Compound; Case; Functional; Remark; Result
amorphous SiO2 functionalized with Si-CH3 at 4.1 groups per nm²; etch step (*O)3Si(CH3) + HF(g) + HF(g) → (*O)3SiF + CH4(g) + HF(g) (HF replacing CH3, with a second HF as the proton's relay), Si site with initial Si-O bond lengths of 1.62, 1.64 and 1.67 Å and Si-C of 1.85 Å, cleavage of the 1.85 Å bond, 1.45 nm² surface cell; HSE06-D3(BJ)//r2SCAN+rVV10; "not checked against measurements; one patch of a glass that a learned potential made; one site of one small amorphous model"; total adsorption energy of the two co-adsorbed reactants (negative for exothermic adsorption) -0.85 eV
Si(100)-(2×1):H with one H on each dimer atom; "etch step (*Si)2(*SiH)SnF + HF(g) + H2O(g) → (*Si)(*SiH)SnF2 + *SiH + H2O(g) (HF breaking the Sn-Si back bond, with H2O as the proton's relay; Sn in place of the reacting Si atom), in-plane supercell area: 1.18 nm2"; r2SCAN+rVV10; not checked against measurements; "total adsorption energy of both molecules before reaction, negative if bound -1.14 eV; ΔE_rxn (separated reactants → separated products) -0.13 eV; E(adsorbed products) − E(separated reactants) -0.67 eV; ΔE_des of the gaseous product 0.54 eV"
β-Si3N4(0001) with 6.0 NH2 and 6.0 NH per nm²; etch step (*N)2(*NH)Si(SH) + HF(g) + H2O(g) → (*N)2(*NH)SiF + H2O(g) + H2S(g) (HF replacing SH, with H2O as the proton's relay), 1.50 nm² cell; HSE06-D3(BJ)//r2SCAN+rVV10 with a ωB97M-V cluster correction; "not checked against measurements; a lower adsorbed state, with the proton already passed, may exist"; total adsorption energy of the two co-adsorbed reactants (negative for exothermic adsorption) -1.01 eV
SH/H-terminated Ge(100)-(2×1), one SH and one H per dimer, with the SH groups all on one side of the row; etch step (*Ge)2(*GeH)Ge(SH) + HF(g) + HF(g) → (*Ge)2(*GeH)GeF + HF(g) + H2S(g) (HF replacing SH, with a second HF as the proton's relay), at a site where one Ge atom starts bonded to S at 2.26, Ge at 2.45, Ge at 2.46, Ge at 2.50 Å, 1.28 nm² cell; ωB97M-V//r2SCAN+rVV10 with a CCSD(T) cluster correction; not checked against measurements; "total adsorption energy of both molecules before reaction, negative if bound -0.67 eV; ΔE_rxn (separated reactants → separated products) 0.22 eV; E(adsorbed products) − E(separated reactants) -0.45 eV; co-desorption energy of the two gaseous products 0.67 eV"
aminated m-HfO2(001) (3.8 bridging NH2/nm², 3.8 bridging OH/nm²); etch step *Hf + *OH + HCl(g) + H2O(g) → *Hf-Cl + H2O(g) + H2O(g) (HCl turning OH into H2O, with H2O as the proton's relay), in-plane supercell area: 1.06 nm2; RPBE//r2SCAN+rVV10; "not checked against measurements; the surface is metastable, as it has a lower form"; "total adsorption energy of both molecules before reaction, negative if bound 0.04 eV; lowest reaction energy found among the sites, separated reactants to separated products 0.76 eV"
Si0.5Ge0.5(100)-(2×1), with one H on each dimer atom; etch step (*Ge)(*GeH)(*Si)SiF + HF(g) + H2O(g) → (*Ge)(*GeH)SiF2 + *SiH + H2O(g) (HF breaking the Si-Si back bond, with H2O as the proton's relay), at the Si that starts bonded to F at 1.61, Si at 2.36, Ge at 2.40 and Ge at 2.46 Å, whose 2.36 Å bond breaks, 1.22 nm² cell; HSE06-D3(BJ)//r2SCAN+rVV10; "not checked against measurements; one random arrangement of the alloy"; "total adsorption energy of the two co-adsorbed reactants (negative for exothermic adsorption) -0.84 eV; ΔE (separated reactants → separated products) -0.75 eV; final-state energy relative to the separated reactants (products still adsorbed) -1.07 eV; desorption energy E_des of the volatile product 0.31 eV"
fluorinated monoclinic ZrO2(-111), with 18.0 F per nm²; etch step *ZrF4 + *O + HF(g) + HF(g) → *ZrF4-F + *O-H + HF(g) (HF splitting its H-F bond over ZrF4 and O, with a second HF as the proton's relay), at a site with one Zr that starts bonded to O at 1.97, O at 1.99, O at 2.24, F at 2.02, F at 2.07, F at 2.16 and F at 2.36 Å, 1.33 nm² cell; r2SCAN+rVV10; "not checked against measurements; the surface is metastable, as it has a lower form"; "total adsorption energy of the two co-adsorbed reactants (negative for exothermic adsorption) -1.34 eV; ΔE (separated reactants → separated products) 0.36 eV; final-state energy relative to the separated reactants (products still adsorbed) -0.20 eV; desorption energy E_des of the volatile product 0.56 eV"